| Crystal | Case | Method | Remark | VBM of the upper half of the slab vs. vacuum [eV] | LUMO level of the upper half of the slab relative to vacuum [eV] |
|---|---|---|---|---|---|
| rearranged hydroxyl-terminated (OH) hexagonal La2O3(0001) slab after HCl adsorption at 3.3 molecules nm⁻² | 1.20 nm² supercell | HSE06//r²SCAN+rVV10 | a rebuilt layer, which a real surface needn't reach | -7.62 | -2.23 |
| initially bare amorphous InGaZnO4, after replacing 6.0 O per nm² by S | 1.16 nm² cell | r²SCAN+rVV10 | a rebuilt layer, which a real surface needn't reach; one patch of a glass that a learned potential made | -6.77 | -5.09 |
| amorphous HfO2 with a starting OH coverage of 6.7 nm⁻² and an adsorbed HCl loading of 5.0 nm⁻² | 1.20 nm² supercell | r²SCAN+rVV10 | a rebuilt layer, which a real surface needn't reach; one patch of a glass that a learned potential made | -7.62 | -3.05 |
| rearranged form of bare β-Si3N4(0001), after replacing 2 N by 3 O at 2.0 places per nm² | 1.50 nm² supercell | HSE06//r²SCAN+rVV10 | a rebuilt layer, which a real surface needn't reach | -7.25 | -2.67 |
| initially clean rutile TiO2(110) with 2.6 O atoms per nm² each replaced by 2 Br atoms | 1.15 nm² supercell | HSE06//r²SCAN+rVV10 | a rebuilt layer, which a real surface needn't reach; sensitive to the slab's thickness | -7.88 | -5.46 |
| Si(111), with one Cl on each top Si atom | 1.15 nm² cell | HSE06//r²SCAN+rVV10 | - | -6.25 | -4.63 |
| α-Al2O3(0001) (hydroxylated, 15.3 μ-OH nm⁻²) | 1.37 nm² supercell | r²SCAN+rVV10 | - | -5.71 | -0.57 |
| GaN(0001), with OH on three in four of the top Ga atoms and H2O on the rest, after replacing 2.9 OH per nm² by Br | 1.05 nm² cell | r²SCAN+rVV10 | a rebuilt layer, which a real surface needn't reach; the polar slab has an unscreened field; the starting surface has a lower form | -6.73 | -3.52 |
| rearranged form of bare β-Ga2O3(010), after replacing 5.1 O per nm² by S | 1.37 nm² supercell | r²SCAN+rVV10 | - | -6.89 | -4.27 |
| AlN (10-10) surface, bare before adsorption, with 2.2 × 10¹⁴ F atoms/cm² adsorbed | 0.93 nm² supercell | r²SCAN+rVV10 | - | -6.98 | -5.77 |
| fluorinated rutile SnO2(110), with 4.7 terminal F and 4.7 bridging F per nm², after adsorbing 4.7 HF per nm² | 1.29 nm² cell | r²SCAN+rVV10 | a rebuilt layer, which a real surface needn't reach; sensitive to the slab's thickness | -9.46 | -7.42 |
| initially bare wurtzite ZnO(10-10), after replacing 8.9 O per nm² by S | 1.34 nm² cell | r²SCAN+rVV10 | a rebuilt layer, which a real surface needn't reach | -6.31 | -4.11 |